Computed values

When Mg5Sc3 (Cmmm) is calculated with r²SCAN, the calculated VBM–CBM gap is 0.00 eV.

When CaVIrGe2 (I-4m2) is calculated with HISS, the calculated VBM–CBM gap is 0.00 eV.

We ran vdW-DF3-opt1 on Co2Hf3Ni2Si5 (Pmm2) and found that its calculated VBM–CBM gap is 0.00 eV.

We ran r2SCAN+D3(BJ) on Pt2Se6Sn (C2/m) and found that its calculated VBM–CBM gap is 0.66 eV.